r2SCAN on HSE06 geometries gives Fe on Ge's site in diamond-cubic Ge in Fd-3m (at the measured lattice, charge -2, spin 2, about D2d symmetry, nucleus: Ge with 4 Ge at 2.45 Å, 7.99 Å from the atom with the most spin, mean of 8 alike) (remark: the isotropic part lacks core polarization) an isotropic ⁷³Ge hyperfine constant of -1.38 MHz and an anisotropic ⁷³Ge hyperfine coupling constant b (A∥ = a + 2b) of -0.08 MHz.